Within r²SCAN+U+rVV10, Rb2BaMnI6 in #148 is found to have a Rb 4p orbital occupancy per atom of 6.0, a normalized first moment of the occupied Rb 4p projected density of states about the VBM of -9.88 eV, a Ba 5p orbital occupancy per atom of 6.0, a normalized first moment of the occupied Ba 5p projected density of states about the VBM of -12.21 eV, a Mn 3d orbital occupancy per atom of 5.3 and a normalized first moment of the occupied Mn 3d projected density of states about the VBM of -3.51 eV.
Cs2KSn2Cl7 in I4/mmm was studied in r²SCAN+rVV10, where its Sn 5p orbital occupancy per atom equals 1.4, its Cl 3p orbital occupancy per atom equals 5.6 and its normalized first moment of the occupied Cl 3p projected density of states about the VBM equals -3.86 eV.
Within r²SCAN+U+rVV10, NH4Ti(C2O4)2·2H2O in #181 is found to have a N 2p orbital occupancy per atom of 4.2, a normalized first moment of the occupied N 2p projected density of states about the VBM of -8.20 eV, a H 1s orbital occupancy per atom of 0.4, a normalized first moment of the occupied H 1s projected density of states about the VBM of -8.42 eV, a Ti 3d orbital occupancy per atom of 2.1 and a normalized first moment of the occupied Ti 3d projected density of states about the VBM of -2.78 eV.
Within r²SCAN+rVV10, C18H16FNO in #4 is found to have a C 2p orbital occupancy per atom of 2.8, a normalized first moment of the occupied C 2p projected density of states about the VBM of -4.71 eV, a H 1s orbital occupancy per atom of 0.7, a normalized first moment of the occupied H 1s projected density of states about the VBM of -5.50 eV, an O 2p orbital occupancy per atom of 4.3 and a normalized first moment of the occupied O 2p projected density of states about the VBM of -3.90 eV.